DFT results

* Sc3Hf2ZrN6 (space group C2/m), (010) face, t_film = 9.5 Å: optB88-vdW DOS near E_F (about ±0.2 eV) 0.499 states/eV per atom
* Rb3PoH (space group R-3m): HSE06 hybrid DFT calculated max. energy gap near E_F 2.791 eV, calculated ε(lowest unoccupied) − ε(highest occupied) 2.791 eV
* delafossite copper indium oxide, Se_O defect, site fraction 1/14: B3PW91 calculated max. energy gap near E_F 2.042 eV, calculated ε(lowest unoccupied) − ε(highest occupied) 2.042 eV
* Ba5Se4Te (space group Immm), (100) surface, 7.0 Å film: HSE06 hybrid DFT electron affinity (EA) 2.21 eV
* Ba3YNb2O9 (space group P-3m1), neutral v_Ba defect (site 2 of 2), supercell size: 30 atoms, reference: pure elements: DFT (PBEsol) E_f 2.99 eV
* ordered Cs0.5Rb0.5NaSe0.25S0.75 (space group I4mm): BLYP (remark: doubtful: it includes the strain energy of another functional's geometry) E_mix (ref. CsRbNa2S2 and CsRbNa2Se2, both P4mm) 1.412 meV per atom
* La3Ru2Cu4 (space group C2/m), (010) surface, 4.2 Å film: PET-MAD-S 1.6 (machine-learned potential) surface energy 1.04 J m-2
* Zr4NiGa (space group P4/mcc), (101) face, t_film = 4.1 Å: r2SCAN meta-GGA work function Φ 3.58 eV
* Sr4FeSbO8 (space group Cmmm), N_O defect (next to 1 Fe), site fraction 1/16: r2SCAN meta-GGA (remark: not the ground state) unit-cell parameter a 5.607 angstrom, lattice parameter b 12.55 angstrom, cell length c 5.603 angstrom, avg. dopant–NN distance 1.745 angstrom, relative change in mean atomic volume -0.175 %
* VMo3Ga2C2 (space group P3m1): DFT-LDA DOS near E_F (about ±0.2 eV) 0.675 states/eV per atom
* Nb2CN (space group P3m1), W substituting for Nb (site 3 of 4), 25% W: r2SCAN+SOC DOS near E_F (about ±0.4 eV) 0.379 states/eV per atom
* Ti3Si (space group Pm-3n): r2SCAN+SOC DOS near E_F (about ±0.4 eV) 1.348 states/eV per atom
* Pt3S2Te3Se, sheet: AM05 (remark: doubtful) E_vac − E_VBM 5.00 eV
* ZrPd4Zn5 (space group P4/mmm), (110) face, t_film = 6.5 Å: DFT (PBEsol) calculated E_gap 0.00 eV
* K2PdTe2 (space group Cmc21): HSE06 hybrid DFT calculated E_gap 1.58 eV
* BaCaMnTe3 (space group Cmcm): WC (remark: not the ground state) maximum atom-resolved spin moment 4.339 Bohr magnetons